DFT results

formula  space group  method  mean atomic volume [Å³/atom]
trigonal Ti2CN  No. 164  MACE-MPA-0 (machine-learned potential)  9.8